First-principles data

crystal, space group, system, theory, remark, result, measured
MnPd2Sn, Fm-3m, -, PBEsol, -, average DOS within approximately ±0.4 eV of the Fermi level 0.479 states/eV per atom; spin polarisation in the vicinity of the Fermi level -21.21 %; largest atomic spin magnetic moment 3.950 μB, ordered moment = 4.2 μB (for Mn)
As2Rb3, C2/c, -, MACE-MPA-0 (machine-learned potential), -, K0 14 GPa, -
Ni2P3V4, Amm2, "(010) face, 5.2 Å thick film", PBEsol, -, net magnetic moment μ 0.14 μ_B/atom, -
iron metagermanate clinopyroxene, C2/c, "(001) face, 10.0 Å thick film", vdW-DF, -, largest atomic spin magnetic moment 3.608 μB, -
Br6CdV2, -, nanosheet, HSE06, -, calculated largest energy gap near the Fermi level 3.483 eV; calculated energy gap between occupied and unoccupied states 3.483 eV; largest atomic spin magnetic moment 2.735 μB, -
AuInNi4, F-43m, "neutral In monovacancy, supercell size: 24 atoms, reference: pure elements", PBEsol, not the ground state; doubtful, ΔEf 2.45 eV, -
Cu2Ni, P-3m1, -, MS-B86bl, -, formation energy per atom 0.02 eV/atom, -
CdHgS3Zn, Pmm2, "neutral interstitial H atom, supercell size: 24 atoms, reference: pure elements", LDA, -, ΔEf 1.21 eV, -
AlAs6Ga7In4P6, P1, -, PET-OMAD-S+D3(BJ) (machine-learned potential), -, formation energy per atom -0.23 eV/atom, -
Cu2CoGeS4, I-42m, "Cd substituting for Cu, 1 in 8", PBEsol, "not the ground state; doubtful: the moment doesn't fit the electron count, so bands are partly filled on this k-mesh", average DOS within approximately ±0.4 eV of the Fermi level 0.469 states/eV per atom; spin polarisation in the vicinity of the Fermi level -48.97 %; net spin magnetisation per cell 10.09 μB; largest atomic spin magnetic moment 1.782 μB, -
Ni4Rh, I4/mmm, "(001) face, 8.7 Å thick film", PET-OMat-S (machine-learned potential), -, surface formation energy 2.42 J/m^2, -
MgSnZn2O4, Cm, -, HSE06, -, calculated lowest direct band-gap energy E_dir 2.664 eV, -
AlRu4Ta2Ti, R-3m, "(11-20) face, 10.9 Å thick film", r2SCAN+SOC, -, average DOS within approximately ±0.2 eV of the Fermi level 0.473 states/eV per atom, -
ordered Hf0.5Zr0.5TiTe3, Pm, -, TPSS, -, average DOS within approximately ±0.4 eV of the Fermi level 0.693 states/eV per atom, -
Br2SeSr2, R-3m, "nanosheet, 2 monolayers", HSE12, -, calculated lowest direct band-gap energy E_dir 5.088 eV, -
AsCu3Se4, P-43m, "Sb substitutional on Se, site fraction 1/16", MACE-MPA-0 (machine-learned potential), -, substitution energy E_sub 0.51 eV, -